1. Na5InCl8 (Cmmm): HSE06 computed band gap 5.18 eV
2. K₂Ru(OH)₆ (P1̄, triclinic): HSE06 computed band gap 2.34 eV
3. SrLaY₂Fe (P4/mmm, tetragonal): r2SCAN computed band gap 0.00 eV
4. CsV(C₂O₄)₂·6H₂O (C2/m, monoclinic): HSE06 computed band gap 3.80 eV